DFT (LDA) run on Ti2IrPtSi4 (Pm, No. 6), under biaxial strain of -3% in the (100) plane finished: maximum distance from Ti to its first-shell neighbors = 3.007 Å, out-of-plane strain ε_⊥ for the (100) orientation = 3.022 %
DFT-PBEsol run on ordered Zr0.5Ti0.5O2 (Pmn2_1, No. 31), under biaxial strain of -0.8% in the (010) plane finished: maximum distance from Ti to its first-shell neighbors = 1.981 Å, out-of-plane strain ε_⊥ for the (010) orientation = 0.903 %
DFT-PBEsol run on TiW (Cmmm, No. 65), -3% [010] uniaxial strain finished: maximum distance from Ti to its first-shell neighbors = 2.743 Å, average strain perpendicular to the loading direction = 1.109 %
DFT-PBE run on PbTiO2S (Amm2), at 12 GPa finished: maximum distance from Ti to its first-shell neighbors = 1.806 Å, relative volume change = -11.16 %
DFT-r2SCAN run on ordered Hf0.25Ti0.75O2 (Immm, No. 71), under biaxial strain of +2.4% in the (001) plane finished: maximum distance from Ti to its first-shell neighbors = 2.031 Å, out-of-plane strain ε_⊥ for the (001) orientation = -0.797 %
DFT-PBEsol run on HfTiO4 (C2), -1% biaxial strain in the (001) plane finished: maximum distance from Ti to its first-shell neighbors = 2.014 Å, out-of-plane strain ε_⊥ for the (001) orientation = 1.323 %
DFT-PBEsol run on TiNiGeSi (Pm, No. 6), under biaxial strain of +1.6% in the (001) plane finished: maximum distance from Ti to its first-shell neighbors = 3.329 Å, out-of-plane strain ε_⊥ for the (001) orientation = -1.550 %
DFT-PBEsol run on NbTi3C4 (Pmmm, No. 47), under biaxial strain of +2.4% in the (001) plane finished: maximum distance from Ti to its first-shell neighbors = 2.220 Å, out-of-plane strain ε_⊥ for the (001) orientation = -1.240 %